Task: estimate the r2SCAN+rVV10 result for the reaction PH2(tBu) → C4H10P* + H* (by P-H scission, with the H going to the surface's O, opening one of the surface's Si-O bonds; PH2(tBu) = (tert-butyl)phosphine) on a-SiO$_{2}$ (4.1 OH/nm²) (1.45 nm² cell) (remark: one patch of a glass that a learned potential made; the slab has a lower form).
Answer: transition-state Bader charge of the reacting Si atom 3.18 e, transition-state Bader charge of the reacting O atom -1.54 e, transition-state Bader charge of the reacting P atom 0.50 e and transition-state Bader charge of the reacting H atom 0.38 e